formula	symmetry	case	functional	result
FeCoSi<sub>2</sub>(100)	P2<sub>1</sub>	-	RPBE	adsorption energy of H by RPBE -0.15 eV
CuTc<sub>2</sub>O<sub>8</sub>	P-1	-	r²SCAN+U+rVV10	net magnetic moment 0.00 μB/atom
SrPoO<sub>3</sub>	R-3	-	DFT-r2SCAN	volume 17.3 Å³/atom
Hf<sub>9</sub>V<sub>11</sub>Si<sub>10</sub>	P4	-	DFT-r2SCAN	volume 15.6 Å³/atom
KAc<sub>2</sub>SbTe<sub>2</sub>(01-11)	P-3m1	-	r²SCAN+rVV10	surface energy 0.60 J/m2
Ag<sub>3</sub>ScSb<sub>2</sub>S<sub>6</sub>	R-3	-	HSEsol	theoretical least direct gap 2.38 eV; density 4.45 g/cm³; energy above competing phases 50 meV/atom
LiReO4	P-1	-	DFT-r2SCAN	mean surface energy of the equilibrium shape 0.13 J/m²; share of the equilibrium shape on its main form of face 34 %; flatness of the equilibrium shape 1.19; elongation of the equilibrium shape 1.63; sphericity of the equilibrium shape 0.81; formation energy of a 5 nm particle -1.971 eV per atom
Hf3GeN	Cmcm	(130) surface	RPBE	adsorption energy of CO by RPBE -1.92 eV
CsCuAl<sub>2</sub>S<sub>4</sub>	Ima2	-	DFT-r2SCAN	volume 28.3 Å³/atom
MoIn<sub>26</sub>P<sub>27</sub>	F-43m	-	r²SCAN+rVV10	density 4.75 g/cm³; cohesive energy 3.47 eV/atom
Ga2S3	Cmc21	-	r²SCAN+rVV10	shear modulus 18 GPa; Young's modulus 44 GPa
RbZnP	P6<sub>3</sub>/mmc	-	r²SCAN+rVV10	formation energy -0.55 eV/atom